DFT results

| Formula | Space group | Theory | Result |
|---|---|---|---|
| Ir₄Ca₃Si₄ | I-43m, No. 217 | r2SCAN | interband ε2 (3 eV) 7.4; interband ε2 (5 eV) 10 |
| SnZn₂CuSe₄ | I-42m, No. 121 | r²SCAN+rVV10 | interband ε2 (0.5 eV) 0.00; interband ε2 (0.75 eV) 0.07; interband ε2 (1 eV) 3.0; interband ε2 (1.25 eV) 3.6; interband ε2 (1.5 eV) 3.3; interband ε2 (2 eV) 4.6 |